DFT results

triclinic hafnium zirconate (space group P-1), Y replacing Zr, atomically ordered alloy by r2SCAN with HSE06 band edges (remark: this method missed its lab check) => maximum stable charge state 1 e, lowest stable defect charge state -1 e
wurtzite aluminium nitride (space group P63mc), Sn replacing Al by DD-RSH-CAM (remark: this method missed its lab check) => maximum stable charge state 1 e, lowest stable defect charge state -1 e
Si2ON2 (space group Cmc21), Mn on Si's site by r2SCAN with HSE06 band edges (remark: a further charge may be stable; this method missed its lab check) => maximum stable charge state 1 e, lowest stable defect charge state -2 e
hexagonal boron nitride, Ta interstitial by r2SCAN+rVV10 with HSE06 band edges (remark: a lower state may be missing) => maximum stable charge state 2 e, lowest stable defect charge state -1 e
rhombohedral IGZO (space group R3m), Sn replacing Ga by HSE (remark: a further charge may be stable; this method missed its lab check) => maximum stable charge state 1 e, lowest stable defect charge state 0.00 e
zinc-blende indium(III) arsenide, Cu replacing In by HSE (remark: a further charge may be stable; this method missed its lab check) => maximum stable charge state 0.00 e, lowest stable defect charge state -1 e
zinc-blende gallium(III) phosphide (space group F-43m), C interstitial by r2SCAN with HSE06 band edges (remark: a lower state may be missing) => maximum stable charge state 1 e
α-quartz silicon dioxide, Au interstitial by HSE (remark: a lower state may be missing; the carriers may be the host's own; a charge may not be stable; this method missed its lab check) => maximum stable charge state 2 e